Computed values

Task: estimate the GGA-PBEsol result for Co6TiSi4 (space group P-6m2).
Answer: reflectance at 589 nm 53.07 %, refractive index at 589 nm 3.144, extinction coefficient at 589 nm 3.103, refractive index at 193 nm 1.988 and extinction coefficient at 193 nm 2.287

Task: estimate the MS1 result for B1 PbS.
Answer: reflectance at 589 nm 47.15 %, refractive index at 589 nm 5.228, extinction coefficient at 589 nm 0.882, refractive index at 193 nm 0.981 and extinction coefficient at 193 nm 1.586
As measured, it has a refractive index of 4.19 (at 6000 nm).